crystal & symmetry & system & functional & remark & result \\
\hline
Ta3W(PO4)6 & R3 & - & r²SCAN+U and HSE06 & - & C$_{15}$ -3.4 GPa \\
AgCu2PSe4 & I-42m & electrons & r²SCAN with spin–orbit coupling & The undoped crystal's own electrons and holes change the coefficient by 10 μV/K or more up to 10¹⁹ per cm³ at 900 K, and the second set's often at heavier doping and lower temperature too. Those values hang on the gap, and on giving electrons and holes the same relaxation time. r2SCAN usually makes a gap too narrow. HSE06 gives these bands a gap of 1.22 eV & Seebeck coefficient (1e+18 cm⁻³ doping, 600 K) -324 μV K⁻¹; Seebeck coefficient (1e+19 cm⁻³ doping, 600 K) -174 μV K⁻¹; Seebeck coefficient (1e+20 cm⁻³ doping, 600 K) -124 μV K⁻¹; Seebeck coefficient (1e+21 cm⁻³ doping, 600 K) -75 μV K⁻¹ \\
HgZnSe$_2$ & Pmn2$_1$, No. 31 & 300 K & r²SCAN+rVV10 & - & median heat-carrier speed in the least thermally conductive direction 0.90 km s⁻¹; median relaxation time of heat-carrying phonons along the lowest-κ direction 4.9 ps \\
CsBeCl$_3$ & C2/m, No. 12 & 300 K & r²SCAN+rVV10 & - & frequency at which the normalised accumulated lattice thermal conductivity for 100 nm crystallites reaches 50% 30 cm-1; frequency at which the normalised accumulated lattice thermal conductivity for 100 nm crystallites reaches 90% 104 cm-1 \\
antiperovskite Sc$_3$AlC & - & - & r2SCAN & - & scattering efficiency of the strongest Raman line 0 ×10⁻⁹ per cm per sr; total Raman scattering efficiency 0 ×10⁻⁹ per cm per sr \\
La3SbO7 & Cmcm & - & r2SCAN & - & F$_{vib}$(50 K) 56 meV per atom; F$_{vib}$(100 K) 54 meV per atom; F$_{vib}$(200 K) 42 meV per atom; F$_{vib}$(298 K) 22 meV per atom; F$_{vib}$(600 K) -78 meV per atom; F$_{vib}$(1000 K) -267 meV per atom \\
CaTi$_4$O$_9$ & P4/n, No. 85 & - & r2SCAN & - & phonon cutoff frequency 1035 cm-1; ω$_{LO}$,max at Γ 1035 cm-1; arithmetic mean of the phonon frequencies 397 cm-1; first-moment Debye temperature 761 K; largest phonon DOS gap 150 cm-1; vibrational zero-point energy 73.8 meV per atom \\
La$_2$OSe$_2$ & Pnma, No. 62 & 600 K & r²SCAN+rVV10 & - & single-grain lattice thermal conductivity κ$_l$ (a axis, 100 nm grain) 0.49 W/(m·K); single-grain lattice thermal conductivity κ$_l$ (b axis, 100 nm grain) 1.6 W/(m·K); lattice contribution to the thermal conductivity along c within one grain of size 100 nm 0.96 W/(m·K) \\
WMoSe$_4$ & P$\bar{6}$m2, No. 187 & 300 K & r²SCAN+rVV10 & - & median phonon mean free path for heat conduction 140 nm; median group speed of heat-conducting phonon modes 2.7 km s⁻¹; median τ of heat-carrying phonons 44 ps \\
hexagonal cobalt monoselenide & - & - & r2SCAN & - & single-axis rms displacement u$_{rms}$ (Co, 0 K) 0.045 Å; single-axis rms displacement u$_{rms}$ (Se, 0 K) 0.042 Å \\
MnP-type zirconium monotelluride & - & 600 K & r2SCAN & metallic, and in good metals electrons carry most of the heat; by r2SCAN, their part is 9.1 W/(m K) at 300 K; the lattice part leaves out scattering by electrons, so may be too high & single-grain lattice thermal conductivity κ$_l$ (a axis, 100 nm grain) 3.4 W/(m·K); single-grain lattice thermal conductivity κ$_l$ (b axis, 100 nm grain) 2.6 W/(m·K); lattice contribution to the thermal conductivity along c within one grain of size 100 nm 2.2 W/(m·K) \\
Mg$_2$CoV$_2$O$_8$ & Cmce, No. 64 & - & r²SCAN+U & - & single-axis rms displacement u$_{rms}$ (Mg, 298 K) 0.075 Å; single-axis rms displacement u$_{rms}$ (Co, 298 K) 0.074 Å; single-axis rms displacement u$_{rms}$ (V, 298 K) 0.061 Å; single-axis rms displacement u$_{rms}$ (O, 298 K) 0.079 Å \\